CaMnSn (P4/nmm), (101) surface, ending in Ca over Mn, from the bulk band edges by HSE06 hybrid DFT → conduction band minimum below the vacuum level 2.1 eV
tetragonal LaMnCoSi₂(001) slab (#119), top layer a half-occupied layer of La, then Si by r2SCAN meta-GGA → La surface-atom displacement along the outward normal, referenced to the slab center -0.29 Å
orthorhombic BaTeS₃ (#62), sulfur-site fluorine, site 8d at 0.12 0.51 0.84 by r2SCAN+rVV10 with HSE06 band edges → (−/+) level relative to the valence band maximum 1.25 eV, (−/+) level's depth below the conduction band minimum 1.43 eV
tetragonal Sc₂RuAg₃(100) slab (#123), top layer RuAg₂, then Sc₂Ag by r2SCAN meta-GGA → work function Φ 4.0 eV
tetragonal LuCr₄Al₈(100) slab (#139), top layer Al, then Al and 4 Cr by r2SCAN meta-GGA → work function Φ 4.6 eV
monoclinic ZnSe₂O₅(110) slab (#15), top layer Se, then O, from the bulk band edges by r2SCAN meta-GGA → conduction band minimum below the vacuum level 2.9 eV
monoclinic MnP₂O₆(100) slab (#15), top layer O, then P, from the bulk band edges by r2SCAN+U → conduction band minimum below the vacuum level 3.0 eV
rhombohedral Cs₂LiAl₃F₁₂ (#166), fluorine interstitial by HSE06 hybrid DFT → (0/+) level relative to the valence band maximum 1.48 eV, donor ionization energy (0/+) 8.13 eV, acceptor ionization energy (−/0) 2.77 eV, (−/0) level's depth below the conduction band minimum 6.84 eV
fluorite CaF₂, fluorine interstitial by HSE06 hybrid DFT → (0/+) level relative to the valence band maximum 0.65 eV, donor ionization energy (0/+) 8.80 eV, acceptor ionization energy (−/0) 1.93 eV, (−/0) level's depth below the conduction band minimum 7.52 eV
SrCuTeF (P4/nmm), (101) surface, ending in Sr over CuF, from the bulk band edges by HSE06 hybrid DFT → conduction band minimum below the vacuum level 0.6 eV
NaCa2Si3O8(OH) (P-1), N on O's site, site 2i at 0.23 0.59 0.6, in the growth that favours it most by r2SCAN with HSE06 band edges → energy of formation for net charge +1 with the electron chemical potential at the VBM 3.30 eV, energy of formation for net charge 0 with the electron chemical potential at the VBM 3.64 eV, energy of formation for net charge -1 with the electron chemical potential at the VBM 6.48 eV
rhombohedral Ca₃IrO₆ (#148), (Ca_Ir + Ir_Ca) defect complex, charge: 0 by r2SCAN meta-GGA → formation energy of a close antisite pair 4.89 eV
cinnabar-type HgSe, selenium-site oxygen, in the growth that favours it most by r2SCAN+rVV10 with HSE06 band edges (remark: further charges may be stable) → energy of formation for net charge +3 with the electron chemical potential at the VBM 0.61 eV, energy of formation for net charge +2 with the electron chemical potential at the VBM 0.58 eV, energy of formation for net charge 0 with the electron chemical potential at the VBM 0.78 eV, energy of formation for net charge -1 with the electron chemical potential at the VBM 2.41 eV, energy of formation for net charge -2 with the electron chemical potential at the VBM 3.96 eV
cubic Y₂(CO₃)₃ (#199), hydrogen interstitial defect by r2SCAN with HSE06 band edges → (−/+) level relative to the valence band maximum 4.05 eV, (−/+) level's depth below the conduction band minimum 3.68 eV
monoclinic TaIrTe₄ (#8) by r2SCAN+rVV10 → theoretical band gap of the monolayer 0.17 eV, theoretical monolayer direct band gap 0.38 eV, theoretical energy gap of an isolated layer including spin–orbit effects 0.00 eV
monoclinic LaP₅(010) slab (#11), top layer 2 P, then P, from the bulk band edges by HSE06 hybrid DFT → conduction band minimum below the vacuum level 4.5 eV
tetragonal CaCu₂Si₂(001) slab (#139), top layer a half-occupied layer of Ca, then Si by r2SCAN meta-GGA → Ca surface-atom displacement along the outward normal, referenced to the slab center -0.27 Å
LaPd2Al2 (P4/nmm), (100) surface, ending in LaPd2Al2 over LaPd2Al2 by r2SCAN meta-GGA → mean in-plane tensile surface stress 0.7 N/m
HfZrO4 (P-1), (1-11) surface, ending in O over O and O, from the bulk band edges by r2SCAN meta-GGA → ionization potential (IP) 7.2 eV
cubic K₄SrU₃O₁₂(100) slab (#229), top layer a half-occupied layer of K₄O₂, then O by r2SCAN meta-GGA → surface formation energy 0.8 J m-2
monoclinic InGaZnO₄ (#10), aluminum–fluorine defect pair (Al_Zn–F_O), an ordered alloy by HSE06 hybrid DFT (remark: shallow levels aren't counted) → only stable charge state 2 e
monoclinic V₂O₃(SeO₃)₂ (#14), vanadium-site tungsten, site 4e at 0.04 0.17 0.43 by HSE06 hybrid DFT → (0/+) level relative to the valence band maximum 2.34 eV, donor ionization energy (0/+) 0.96 eV
monoclinic HfO₂, calcium–lithium defect pair (Ca_Hf–Liᵢ) by HSE06 hybrid DFT → binding energy of the complex for Fermi level in the middle of the gap (positive means attraction) 0.77 eV
half-Heusler HoPdBi, bismuth-site tin, in the growth that favours it most by r2SCAN with HSE06 band edges (remark: Its formation energy is below zero at every Fermi level, so either the crystal takes up this defect in bulk, or a competing phase that would limit it isn't listed) → defect formation energy E^f for a mid-gap Fermi level -0.36 eV
NbMoO4 (Cmmm), (111) surface, ending in 2 O over NbMo by r2SCAN+U → magnetic moment within the atomic spheres of the uppermost Mo atoms 1.59 μB
Cs2NaYCl6 (Fm-3m), (100) surface, ending in half a plane of Cs2Cl2 over NaYCl4, from the bulk band edges by HSE06 hybrid DFT → ionization potential (IP) 7.1 eV
monoclinic ScWN₃ (#11), tungsten-site niobium by r2SCAN with HSE06 band edges → (−/3+) level relative to the valence band maximum 0.70 eV, (−/3+) level's depth below the conduction band minimum 1.88 eV
trigonal MgZnSeS (#156), missing magnesium atom, in the growth that favours it most by r2SCAN with HSE06 band edges → defect formation energy E^f for a mid-gap Fermi level 1.34 eV
4H-SiC (#186), carbon–nitrogen defect pair (C_Si–Nᵢ) by HSE06 hybrid DFT (remark: C_Si–N_i(-1) can rearrange into a lower defect; C_Si–N_i can rearrange into a lower defect) → spin magnetic moment in the -1 charge state 0 μB
cubic In₂O₃, gallium–vacancy defect pair (Ga_In–v_In) by r2SCAN meta-GGA (remark: Ga_In–v_In(+2) can rearrange into a lower defect; the host may rearrange around Ga_In–v_In(+2); the host may rearrange around Ga_In–v_In(+1)) → (+/2+) level relative to the valence band maximum -0.46 eV
LuYO3 (C2), (110) surface, ending in Lu3O3 over YO3, from the bulk band edges by HSE06 hybrid DFT → ionization potential (IP) 6.0 eV
tetragonal Cu₂InAlS₄ (#121), hydrogen interstitial defect by r2SCAN with HSE06 band edges → (−/+) level relative to the valence band maximum 1.19 eV, (−/+) level's depth below the conduction band minimum 0.57 eV